Simulation summary

We ran r2SCAN meta-GGA on Ni4PtCu (Cmmm) and found that its average Bader volume of Ni is 10.6 Å3, its average Bader volume of Pt is 16.9 Å3 and its average Bader volume of Cu is 10.1 Å3.
We ran r2SCAN meta-GGA on CaPd6Cu6 (Immm) and found that its electric field gradient (EFG) V_zz at calcium nuclei is 0.76 ×10²¹ V/m², its EFG asymmetry parameter η at the Ca site is 0.21, its unsigned quadrupole coupling constant (QCC) of Ca is 0.753 MHz and its highest Ca NQR frequency is 0.161 MHz.
When Ca2Cu3AuAs4 (P-4m2) is calculated with r2SCAN meta-GGA, the real permittivity ε′ at 633 nm is 6.7 and the imaginary part of the dielectric function at 633 nm is 12.
We ran r2SCAN meta-GGA on Rb4Ag3F10 (I4/mmm) and found that its theoretical band gap is 0.00 eV.